Formula  Space group  Case  Theory  Remark  Result
reaction Ni(tmeda)Cl2(g) + 3 SiH3N(CH3)2(g) → NiSi2(s) + tmeda(g) + 3 HN(CH3)2(g) + SiCl2(g) + 3 H2(g)  -  tmeda: tetramethylethylenediamine  CCSD(T) with measured sublimation enthalpies and rev-vdW-DF2's formation energy of the solid  -  reaction enthalpy at 298 K 0.90 eV
HfCl4 adsorbed on bare amorphous Al2O3  -  coverage 0.90 per nm², intact  r2SCAN+rVV10  one small patch, and a learned potential made the glass; at best metastable, as a reacted form is lower in r2SCAN+rVV10  distortion energy of the surface on adsorption 1.71 eV; E(adsorbate in adsorbed geometry) − E(relaxed free adsorbate) 2.09 eV; interaction energy between the deformed adsorbate and the deformed surface -6.88 eV; dispersion component of the adsorption energy from the nonlocal correlation functional -0.44 eV; ΔZPE of adsorption 0.04 eV; largest harmonic wavenumber of the adsorbed species 400 cm⁻¹
the product complex of the gas-phase ligand exchange MoO2F2 + Si2H6 → MoH(O)2F + SiH3SiH2F  -  singlet  PBE0-D3(BJ)//ωB97X-D3(BJ)  not checked against measurements  enthalpy relative to the separated reactants at 298 K -10.0 kJ mol⁻¹
hydrolysis of Al(OH)₂(H₂O)–NHAl(OH)₂(H₂O) (a cluster mimicking AlN) at the Al–N bond promoted by NH₃(aq)  -  3 extra explicit H2O, [etchant] = 1 M, hydrolysis pathway  LC-ωPBE-D3(BJ)/SMD//B3LYP-D4  this method missed its lab check; the change with temperature is unreliable; the metal has fewer neighbors than in many solids, so may react far more easily than its film; the metal may hold too few waters; ωB97M-V's barriers on metals are below measured ones; forms with a further bridge, which can be much lower, were left out  per-bond log10 TST rate (rate in s⁻¹) for 1 M etchant at T = 80 °C 4.4
ScZn₂  P6₃/mmc  -  optB88-vdW//rev-vdW-DF2  not checked against measurements  enthalpy of formation -0.36 eV/atom
OH-covered bixbyite-type In₂O₃(111) with 3.4 nm⁻² bridge-bonded OH, after one-for-one F-for-OH exchange of 0.6 OH nm⁻²  -  surface area of 1.78 nm² per cell  HSE06//r2SCAN+rVV10  -  vacuum-level shift ΔE_vac from the unmodified surface, with the slab-interior potential as reference 0.25 eV
bare β-Si3N4(0001)  -  Cl atom (bonded to Al, and to Si of the surface; one of 2 alike) of intact adsorbed AlCl3, coverage 0.67 per nm²  PBEsol ΔSCF on r2SCAN+rVV10 geometries  its lab check passed, but had no case like this; the surface is metastable, as it has a lower form; at best metastable, as a reacted form is lower  E_B(Cl 2p3/2) (adsorbate-free surface E_vac = 0, calibrated to one experimental line) 206.35 eV
dissociative electron attachment to gas-phase BeBr₂ yielding BeBr⁻ + Br  -  -  r2SCAN-D4//ωB97X-D3(BJ)  not checked against measurements  thermochemical threshold E_th(0 K) 3.70 eV
the aqueous cleavage of the Si-O bond of SiF3-OB(OH)2 (a cluster model of borosilicate glass) by water  -  3 further explicit waters, in pure water, associative path  ωB97M-V/C-PCM//B3LYP-D4  this method missed its lab check; in ωB97M-V/SMD it lies below a neighboring minimum, so is no barrier from that side  G_rel of the 2nd TS (H transfer, 25 °C, reference: reactants at infinite separation) 14.7 kJ mol⁻¹; Gibbs free energy of the fourth transition state (Si-O bond cleavage) relative to the separated reactants at 25 °C 20.5 kJ mol⁻¹
amorphous oxide of In and Zn in the atomic ratio 1:2  -  O atom (bonded to 1 In and 3 Zn at 1.95 to 2.27 Å) (the lower in coupling of 2 such), defect-free, melt-quenched sample 2  r2SCAN meta-GGA  such values missed their lab check; a learned potential made the glass  ¹⁷O quadrupole coupling C_Q (eQV_zz/h) -2.37 MHz; electric-field-gradient (EFG) asymmetry η 0.78
WF₆/C54-TiSi₂(001) adsorption system with a bare substrate  -  molecular adsorption, coverage 0.64 nm⁻²  r2SCAN+rVV10  the thin slab distorts; the surface is metastable, as it has a lower form; at best metastable, as a reacted form is lower in r2SCAN+rVV10  distortion energy of the surface on adsorption 0.70 eV; E(adsorbate in adsorbed geometry) − E(relaxed free adsorbate) 6.11 eV; interaction energy between the deformed adsorbate and the deformed surface -9.96 eV; dispersion component of the adsorption energy from the nonlocal correlation functional -0.46 eV
monoclinic hafnia  P2₁/c  Va_O center, most stable geometry for each charge state  DD-r2SCAN  not checked against measurements  lowest eigenvalue of the elastic dipole tensor in charge state 0 (positive for lattice expansion) -2.6 eV; intermediate principal elastic dipole component, charge 0 (sign convention: positive = expansive) -1.5 eV; highest principal component of the elastic dipole tensor, P_max (charge state 0, positive for expansion of the host) -1.0 eV